First-principles data

* gaseous NbF5(NHMe2), name: (dimethylamine)pentafluoroniobium: ωB97M-V//ωB97X-D3(BJ) E_cation(relaxed, weakly bound fragments) − E_cation(neutral geometry) -2.36 eV, change in anion energy upon geometry optimization from the neutral structure -0.77 eV
* alpha-Al2O3, Zn-for-Al substitution next to a C-for-Al substitution, charge -1, spin 1/2, about C1 symmetry, nucleus: Zn with 6 O at 1.92 to 2.20 Å, part of the defect, 2.84 Å from the atom with the most spin: hybrid DFT (HSE06) (remark: the isotropic part lacks core polarization) ⁶⁷Zn principal hyperfine coupling constant (smallest in magnitude) 1.04 MHz, intermediate-magnitude principal value of the ⁶⁷Zn hyperfine tensor 1.20 MHz, ⁶⁷Zn A-tensor principal value (largest by magnitude) 2.00 MHz